DFT results

Crystal	Space group	Case	Theory	Result
Hf2ZrIrAu2Al3	Amm2	193Ir Mössbauer spectrum	r2SCAN	Ir Mössbauer isomer shift with respect to iridium metal 1.38 mm/s
SrGaIrO₅	C2/c	193Ir Mössbauer spectrum	r2SCAN	Ir Mössbauer isomer shift with respect to iridium metal -0.18 mm/s
ScFeRhIr	F4̄3m	193Ir Mössbauer spectrum	r2SCAN	Ir Mössbauer isomer shift with respect to iridium metal 0.77 mm/s; Ir quadrupole splitting 0.00 mm/s
MnNi14Ir	Amm2	193Ir Mössbauer spectrum	r2SCAN	Ir Mössbauer isomer shift with respect to iridium metal 1.28 mm/s
FeIr	Pnma	193Ir Mössbauer spectrum	r2SCAN	Ir Mössbauer isomer shift with respect to iridium metal 0.66 mm/s
Nb₁₂IrGa₃	Pmmm	193Ir Mössbauer spectrum	r2SCAN	Ir Mössbauer isomer shift with respect to iridium metal 1.79 mm/s
Sc₈IrAl₂	Immm	193Ir Mössbauer spectrum	r2SCAN	Ir Mössbauer isomer shift with respect to iridium metal 2.39 mm/s
MnNi6Ir	P4/mmm	193Ir Mössbauer spectrum	r2SCAN	Ir Mössbauer isomer shift with respect to iridium metal 1.01 mm/s
Mn₃Ir	P4/mmm	193Ir Mössbauer spectrum	r2SCAN	Ir Mössbauer isomer shift with respect to iridium metal 0.85 mm/s
Co₃Ni₄Ir	C2/m	193Ir Mössbauer spectrum	r2SCAN	Ir Mössbauer isomer shift with respect to iridium metal 1.22 mm/s
MgHfIrPd	F4̄3m	193Ir Mössbauer spectrum	r2SCAN	Ir Mössbauer isomer shift with respect to iridium metal 1.51 mm/s; Ir quadrupole splitting 0.00 mm/s
YZrIr₄	F4̄3m	193Ir Mössbauer spectrum	r2SCAN	Ir Mössbauer isomer shift with respect to iridium metal 1.00 mm/s
CaIrSiO₆	P3̄1c	193Ir Mössbauer spectrum	r2SCAN	Ir Mössbauer isomer shift with respect to iridium metal 0.77 mm/s
SrIrGa	P6̄m2	193Ir Mössbauer spectrum	r2SCAN	Ir Mössbauer isomer shift with respect to iridium metal 1.29 mm/s
MgNbRuIr	F4̄3m	193Ir Mössbauer spectrum	r2SCAN	Ir Mössbauer isomer shift with respect to iridium metal 0.89 mm/s; Ir quadrupole splitting 0.00 mm/s
Co3Ni2Ir2	C2/m	193Ir Mössbauer spectrum	r2SCAN	Ir Mössbauer isomer shift with respect to iridium metal 0.69 mm/s